Within DD-r²SCANH, GaAlB$_2$N$_4$ in Amm2 ((001) in-plane biaxial strain of -0.75%) is found to have a computed smallest direct gap of 5.215 eV.
FrGaO$_2$ in I$\bar{4}$2d was studied in HSE12, where its computed smallest direct gap equals 5.019 eV.
MgCdHg$_2$S$_4$ in Pm was studied in DD-r²SCANH+SOC, where its computed smallest direct gap equals 2.083 eV.
Within B3PW91, Ge$_3$Si$_7$ in I$\bar{4}$m2 is found to have a computed smallest direct gap of 1.479 eV.
Cs$_2$Mg$_2$SnTe$_4$ in C2/m was studied in DD-RSH-CAM, where its computed smallest direct gap equals 2.362 eV.
FrLaO$_2$ in P6$_3$/mmc was studied in rSCAN, where its computed smallest direct gap equals 3.299 eV.
Na$_2$CdZn$_3$AlGaSe$_8$ in P1 (in the unit cell of Na$_2$CdZn$_3$AlGaS$_8$) was studied in HSE06 (remark: doubtful: this method may have relaxed the cell to another structure than the given one), where its computed smallest direct gap equals 2.987 eV.
Within DD-r²SCANH, Mg2CdHgTe4 in P3m1 (+2% biaxial strain in the (0001) plane) is found to have a computed smallest direct gap of 1.288 eV.